crystal & space group & case & method & remark & result \\
\hline
beta-N4Si3 & - & silicon interstitial, charge -2, atom: N with 3 Si at 1.67 to 1.79 Å, 2.9 Å from the defect & HSE06 ΔSCF on r²SCAN geometries & such values missed their lab check & nitrogen 1s core-electron binding energy minus its value at the same site in the defect-free lattice -2.24 eV; N 1s XPS chemical shift vs. the mean of all nitrogen sites in the defect-free crystal -2.14 eV \\
the gas-phase abstraction PtF6 + SiH3 → PtF5 + SiH3F & - & - & ωB97M-V//ωB97X-D3(BJ) & this method missed its lab check on transition metals' reaction enthalpies; strong spin-orbit coupling is left out & reaction enthalpy ΔHr (298 K) -460.2 kJ mol⁻¹; reaction Gibbs free energy (T = 100 °C, p = 1 bar) -468.6 kJ mol⁻¹; reaction Gibbs free energy (T = 200 °C, p = 1 bar) -470.4 kJ mol⁻¹; reaction Gibbs free energy (T = 300 °C, p = 1 bar) -472.1 kJ mol⁻¹; reaction Gibbs free energy (T = 400 °C, p = 1 bar) -473.6 kJ mol⁻¹ \\
gas-phase ion-pair formation e⁻ + AsMe2(iPr) → AsMe(iPr)⁺ + CH3⁻ + e⁻ & - & - & B2GP-PLYP-D3(BJ)//ωB97X-D3(BJ) & not checked against measurements & reaction threshold energy from thermochemistry at 0 K 10.14 eV \\
scission of AlF2* into AlF* and F* on γ-TiAl(110) terminated by Al & - & - & RPBE//rev-vdW-DF2 & - & barrier height from the adsorbed reactant to the transition state 0.58 eV \\
Ir & Fm-3m, #225 & B-steps, running along a close-packed direction with triangular microfacets, on the (111) surface, stepped (775) face without reconstruction, monolayer steps, 14.9 Å terrace width, mean of the 9-coordinate Ir atoms counting bonds up to 3.25 Å & PBEsol & - & outward relaxation perpendicular to the vicinal surface relative to the bulk-terminated position -0.07 Å; average bond length change relative to bulk -0.9 %; mean energy of the filled d states (EF set to zero) -3.20 eV \\
electron-induced fragmentation of gas-phase LiI into I⁺, a neutral lithium atom and 2 outgoing electrons & - & - & B2GP-PLYP-D3(BJ)//ωB97X-D3(BJ) & not checked against measurements & reaction threshold energy from thermochemistry at 0 K 13.72 eV \\
clean Ru(0001) surface & - & reaction Hf(NMe2)4 → Hf(NMe2)3* + NMe2* (Hf(NMe2)4 = tetrakis(dimethylamido)hafnium) at a full inhibitor layer of 1-hexyne (bound by BuCCH → C6H9* + ½ H2; 6.3 per nm²), 1.57 nm² supercell, gas pressure 10 Pa & transition-state theory on r²SCAN+rVV10 & not checked against measurements; a structure isn't fully relaxed; a surface atom is drawn up, over an unknown barrier; from a constrained structure, not a true saddle; with estimated vibrations & log10(ν / s⁻¹) of the reaction out of the adsorbed state at 250 °C 8.6; log10 of the surface reaction rate constant relative to the adsorbed state, k in s⁻¹, T = 250 °C -71.4 \\
gaseous HfCl2(OH) & - & name: dichloro(hydroxo)hafnium & binary-encounter-Bethe (BEB) theory on Hartree-Fock orbitals with an ωB97M-V threshold & not checked against measurements; Hartree-Fock's electronic state may differ from DFT's & maximum total EI cross section 12.0 Å²; peak position of the electron-impact ionization cross section 72 eV \\